Simulation summary

crystal & space group & system & theory & result \\
\hline
Ti2Co3NiSi4 & C222 & - & HISS & V/N 12.2 A^3/atom \\
Cl$_4$Hf & P2/c, No. 13 & +1% biaxial strain in the (001) plane & SCAN & conduction-band effective mass 2.65 mₑ \\
Ag$_8$Ta & I4/mmm, No. 139 & at 6 GPa & r2SCAN & calculated energy band gap 0.00 eV \\
Hg2Be3Se3Te2 & Cm & - & HSE06 & V/N 23.5 A^3/atom \\
F$_6$SnSr & R-3m, No. 166 & - & HSE06 & calculated energy band gap 7.13 eV \\
rhombohedral intermetallic Rb2KAu3Bi2 & R-3m, rhombohedral & [0001]–[11-20] shear strain: +1.5% & HSE06 & average nearest-neighbor distance ⟨d$_{NN}$⟩ 3.136 Å; minimum first-shell distance around Rb 3.591 Å; maximum first-shell bond length around rubidium 4.289 Å \\
AgBaHfKS$_4$ & P-42c, No. 112 & - & LDA & calculated direct band gap 1.408 eV \\
Al$_6$MnZn$_2$ & P-62c, No. 190 & - & SevenNet-l3i5 (machine-learned potential) & elastic stiffness c44 27.00 GPa; Poisson's ratio from the Hill-averaged bulk and shear moduli 0.373; isotropic aggregate V$_P$ 5.505 km s⁻¹; polycrystalline shear wave velocity 2.476 km s⁻¹; elastic Debye temperature θ$_D$ 336.4 K \\
CaHfO$_6$Pb$_2$ & F-43m, No. 216 & - & OFR2 & strong-absorption onset (α = 10 μm⁻¹) 3.601 eV; reflectance (589 nm) 19.10 %; refractive index n (λ = 589 nm) 2.553; optical extinction coefficient at a wavelength of 589 nm 0.000; refractive index n (λ = 193 nm) 2.057; optical extinction coefficient at a wavelength of 193 nm 1.425 \\
BiSbTe$_3$ & C2/m, No. 12 & - & HSE06 & calculated energy band gap 0.00 eV \\
H$_2$SSr$_2$ & P-3m1, No. 164 & - & PBEsol & E$_f$ -1.21 eV/atom \\
BaGa$_2$InMg & F222, No. 22 & - & PBEsol & E$_f$ -0.44 eV/atom \\
FeIr$_3$ & Pm-3m, No. 221 & -0.8% uniaxial strain along [001] & BEEF-vdW & electronic density of states near the Fermi level (within about 0.4 eV) 1.111 states/eV per atom; maximum local spin moment 2.699 μ_B; strain energy 0.905 meV atom⁻¹; uniaxial stress σ (positive in tension) -2.484 GPa \\
Au$_2$Ca$_2$Cu$_3$ & C2/m, No. 12 & - & PET-MAD-S 1.6 (machine-learned potential) & E$_f$ -0.38 eV/atom \\
CdGa$_4$Sb$_4$Se & R3m, No. 160 & +1.6% biaxial strain in the (0001) plane, other dimensions held & HSE06 & calculated direct band gap 0.595 eV; strain energy 5.278 meV atom⁻¹; average of the two in-plane principal stresses (tension taken as positive) 1.954 GPa \\
In3Ga3NSb5 & Pmm2 & - & BEEF-vdW & calculated energy band gap 0.00 eV \\